DFT results

Formula, Case, Method, Remark, Reaction energy (electronic) [eV], Reaction free energy at 200 °C with each gas at 1 bar [eV], Reaction free energy at 300 °C with each gas at 1 bar [eV], Reaction free energy at 400 °C with each gas at 1 bar [eV]
reaction Ru(EtCp)2(g) + 5/2 (CH3)3CNH2(g) → Ru(s) + 43/4 C2H4(g) + 5/2 HCN(g), -, optB88-vdW//rev-vdW-DF2, "this method missed its lab check, putting depositions too far uphill", 12.02, 3.20, 1.58, -0.03
the reaction 3 MoH2Cp2(g) + SiH3CH3(g) → Mo3Si(s) + 31/5 CpH(g) + 12/5 H2(g), -, optB88-vdW//rev-vdW-DF2, "this method missed its lab check, putting depositions too far uphill", 0.26, -3.07, -3.76, -4.44
reaction 3/2 [RhCl(CO)2]2(g) + 11/2 SiH3N(CH3)2(g) → Rh3Si4(s) + 11/2 CH3NCH2(g) + 3/2 SiCl2(g) + 6 CO(g) + 11 H2(g), -, RPBE//rev-vdW-DF2, "this method missed its lab check, putting depositions too far uphill", 6.58, -5.55, -7.71, -9.89
reaction Rh(C2H4)2Cp(g) + 3/2 Al(CH3)2Cl(g) → RhAl(s) + 1/2 AlCl3(g) + CpH(g) + 2 C2H4(g) + 3/2 C2H2(g) + 5/2 H2(g), -, r2SCAN+rVV10//rev-vdW-DF2, "this method missed its lab check, putting depositions too far uphill", 3.63, 0.06, -0.56, -1.17
reaction Co(Me-amd)2(g) → Co(s) + 2 CH3NCNCH3(g) + C2H4(g) + H2(g), "Me-amd: N,N'-dimethylacetamidinate", RPBE//rev-vdW-DF2, "this method missed its lab check, putting depositions too far uphill", 1.60, -0.85, -1.29, -1.73
the reaction Mo(N(CH3)2)4(g) + 2/3 Si3H8(g) → MoSi2(s) + 4 CH3NCH2(g) + 14/3 H2(g), -, RPBE//rev-vdW-DF2, "this method missed its lab check, putting depositions too far uphill", 0.81, -4.29, -5.19, -6.10
reaction 2/3 Al(CH3)3(g) + MoO2Cl2(g) → Mo(s) + 2/3 AlCl3(g) + 2 CO(g) + 3 H2(g), -, optB88-vdW//rev-vdW-DF2, "this method missed its lab check, putting depositions too far uphill", 2.70, -0.15, -0.63, -1.10
reaction TiBr4(g) + 9/2 SiH2Cl2(g) → TiSi(s) + 3 SiHCl3(g) + 1/2 SiBr2(g) + 3/2 H2(g) + 3 HBr(g), -, optB88-vdW//rev-vdW-DF2, "this method missed its lab check, putting depositions too far uphill", 3.35, 1.93, 1.67, 1.41
reaction Rh(C2H4)2(acac)(g) + 3/4 chd(g) → Rh(s) + 5/4 C6H6(g) + 2 C2H4(g) + 2 CO(g) + 11/4 H2(g), "acac: acetylacetonate, chd: 1,3-cyclohexadiene", r2SCAN+rVV10//rev-vdW-DF2, "this method missed its lab check, putting depositions too far uphill", 3.77, -1.20, -2.07, -2.93
reaction Ta(CH3O)5(g) + 2 SiH2Cl2(g) → TaSi2(s) + 5 CO(g) + 15/2 H2(g) + 4 HCl(g), -, r2SCAN+rVV10//rev-vdW-DF2, "this method missed its lab check, putting depositions too far uphill", 14.46, 4.30, 2.58, 0.86
reaction TiF4(g) + 5/2 [AlI3]2(g) + 7/2 H2(g) → TiAl(s) + 4 AlFI2(g) + 7 HI(g), -, rev-vdW-DF2, "this method missed its lab check, putting depositions too far uphill", 8.82, 5.32, 4.67, 4.03
reaction Ni(acac)2(g) + SiH2Cl2(g) → NiSi(s) + 3 C2H2(g) + 4 CO(g) + 4 H2(g) + 2 HCl(g), acac: acetylacetonate, rev-vdW-DF2, "this method missed its lab check, putting depositions too far uphill", 13.75, 4.70, 3.12, 1.52
reaction Ti(CH3CH(CH3)O)4(g) + 2/3 Si3H8(g) → TiSi2(s) + 4 CH3C(CH3)O(g) + 14/3 H2(g), -, RPBE//rev-vdW-DF2, "this method missed its lab check, putting depositions too far uphill", 4.26, -1.16, -2.12, -3.09
reaction 3 Ni(CH2CHCH2)2(g) + H2(g) + SiH4(g) → Ni3Si(s) + 6 CH3CHCH2(g), -, rev-vdW-DF2, "this method missed its lab check, putting depositions too far uphill", -6.96, -7.70, -7.96, -8.21
the reaction 2 Ru(s) + B2H6(g) → 2 RuB(s) + 3 H2(g), -, r2SCAN+rVV10//rev-vdW-DF2, not checked against measurements, -1.36, -2.68, -2.88, -3.09
reaction IrCl(CO)3(g) + 1/4 N2H4(g) → Ir(s) + 3 CO(g) + 1/4 N2(g) + HCl(g), -, optB88-vdW//rev-vdW-DF2, "this method missed its lab check, putting depositions too far uphill", 1.89, -0.31, -0.71, -1.10
reaction 11/2 AlH3(N(CH3)3)(g) + TaCl5(g) → Al3Ta(s) + 5/2 AlHCl2(g) + 11/2 N(CH3)3(g) + 7 H2(g), -, RPBE//rev-vdW-DF2, "this method missed its lab check, putting depositions too far uphill", -2.69, -8.15, -9.19, -10.25
reaction Ru(Me-amd)2(CO)2(g) + 6 Al(CH3CH(CH2)CH3)3(g) → RuAl6(s) + 6 CH3CH(CH3)CH3(g) + 25/2 CH3C(CH2)CH3(g) + 2 CH3CHNCH3(g) + 2 CO(g) + 2 NH3(g), "Me-amd: N,N'-dimethylacetamidinate", r2SCAN+rVV10//rev-vdW-DF2, "this method missed its lab check, putting depositions too far uphill", 3.23, -10.39, -13.02, -15.62
reaction 1/2 Ni2Si(s) + SiH2I2(g) → NiSi(s) + 1/2 SiI4(g) + H2(g), -, optB88-vdW//rev-vdW-DF2, not checked against measurements, -0.24, -0.41, -0.43, -0.47
the reaction W(C6H6)2(g) + Si2H6(g) → WSi2(s) + 6 C2H2(g) + 3 H2(g), -, optB88-vdW//rev-vdW-DF2, "this method missed its lab check, putting depositions too far uphill", 10.33, 4.60, 3.54, 2.46
reaction 11/3 TiSi2(s) + Ti(C6H6)2(g) → 22/3 SiC(s) + 14/3 TiC(s) + 6 H2(g), -, rev-vdW-DF2, "this method missed its lab check, putting depositions too far uphill", -7.34, -10.82, -11.26, -11.71
reaction 28 TiAl(s) + Ti(N(CH3)2)2Cl2(g) → 14 TiAl2(s) + TiCl2(s) + 2 Ti2N(s) + 6 TiH2(s) + 4 TiC(s), -, rev-vdW-DF2, "this method missed its lab check, putting depositions too far uphill", -18.62, -17.12, -16.60, -16.11
reaction CoCp(CO)2(g) + 2 SiH3CH3(g) → CoSi2(s) + 7/2 C2H2(g) + 2 CO(g) + 5 H2(g), -, r2SCAN+rVV10//rev-vdW-DF2, "this method missed its lab check, putting depositions too far uphill", 9.96, 4.37, 3.39, 2.39
the reaction 7 NiSi2(s) + Ni(CO)4(g) → 8 NiSi(s) + 2 SiO2(s) + 4 SiC(s), -, r2SCAN+rVV10//rev-vdW-DF2, "this method missed its lab check, putting depositions too far uphill", -15.84, -13.89, -13.49, -13.09
the reaction Pt(acac)2(g) + 1/3 Si3H8(g) → PtSi(s) + 2 CH3C(O)CHCCH2(g) + 1/3 H2(g) + 2 H2O(g), acac: acetylacetonate, rev-vdW-DF2, "this method missed its lab check, putting depositions too far uphill", 0.74, -1.86, -2.37, -2.87
the reaction ScCp3(g) + 6 [AlH(CH3)2]2(g) → Al3Sc(s) + 3 AlCp(g) + 6 Al(CH3)3(g) + 3 H2(g) + 6 CH4(g), -, RPBE//rev-vdW-DF2, "this method missed its lab check, putting depositions too far uphill", 1.84, -5.15, -6.58, -7.98
NbSi2(s) formation via NbF5(g) + 13/4 SiH4(g) → NbSi2(s) + 5/4 SiF4(g) + 13/2 H2(g), -, RPBE//rev-vdW-DF2, "this method missed its lab check, putting depositions too far uphill", -2.74, -4.39, -4.70, -5.02
the reaction 13/15 Al3Ta(s) + TaF5(g) → 14/15 Ta2Al(s) + 5/3 AlF3(s), -, optB88-vdW//rev-vdW-DF2, "this method missed its lab check, putting depositions too far uphill", -5.68, -4.45, -4.22, -3.98
reaction 3 Ir(CH2CHCH2)3(g) + SiH2Cl2(g) → Ir3Si(s) + 9/2 CH3CHCH2(g) + 9/2 CH2CCH2(g) + 2 HCl(g), -, optB88-vdW//rev-vdW-DF2, "this method missed its lab check, putting depositions too far uphill", 1.64, -4.80, -6.03, -7.24
reaction Ru(EtCp)2(g) + 1/2 [AlCl3]2(g) + 13/2 H2(g) → RuAl(s) + 7 C2H4(g) + 3 HCl(g), -, rev-vdW-DF2, "this method missed its lab check, putting depositions too far uphill", 4.74, 2.70, 2.18, 1.69
reaction Cu(hfac)2(g) + 2 [Al(N(CH3)2)3]2(g) + 4 H2(g) → CuAl2(s) + 2 Al(N(CH3)2)2(hfac)(g) + 8 HN(CH3)2(g), hfac: hexafluoroacetylacetonate, optB88-vdW//rev-vdW-DF2, "this method missed its lab check, putting depositions too far uphill", 1.34, -1.49, -2.19, -2.87